Calculated properties

We ran PBEsol on the (0001) face of Co₂AlGe₂ (P-3m1) (4.7 Å thick film) and found that its work function is 4.94 eV.

When the (1 0 1) face of Sc₂FeAl₄Ge₂ (I4/mmm) (7.8 Å thick film) is calculated with rev-vdW-DF2, the work function is 4.35 eV.

When the (1 0 0) face of LiCe₂O₃H (Immm) (5.2 Å thick film) is calculated with BEEF-vdW, the work function is 2.71 eV.

We ran LDA on the (10-11) face of Be₂Zr (P6/mmm) (9.2 Å thick film) (remark: doubtful: the cells may differ in a second way, such as a distortion that only some of them made, so their differences needn't come from the stated change) and found that its work function is 3.81 eV.

We ran HSE06 on the (0 0 1) face of YbNi₄P₂ (P4₂/mnm) (7.1 Å thick film) and found that its work function is 4.21 eV.

We ran GAM on the (0 1 0) face of Sc₄HfN₅ (Immm) (6.7 Å thick film) (remark: doubtful) and found that its work function is 2.31 eV.

We ran optB88-vdW on the (0 0 1) face of Pt₂Pd₈Sn (C2/m) (11.9 Å thick film) and found that its work function is 5.01 eV.

When the (10-11) surface of Yb5Si3 (P63/mcm) (4.8 Å film) is calculated with PBEsol, the work function is 2.91 eV.

When the (10-10) surface of MgPd3Au3 (P63/m) (12.8 Å film) is calculated with PBEsol, the work function is 4.86 eV.

When the (0 0 1) face of Pd₂In (Pnma) (8.2 Å thick film) is calculated with HSE12s, the work function is 4.28 eV.

When the (10-10) face of IrF₃ (iridium trifluoride) (R-3c) (4.3 Å thick film) is calculated with r2SCAN+rVV10 (remark: doubtful), the work function is 7.43 eV.

We ran r²SCAN on the (1 0 0) face of ScRuCoP₂ (I-4m2) (3.8 Å thick film) and found that its work function is 4.39 eV.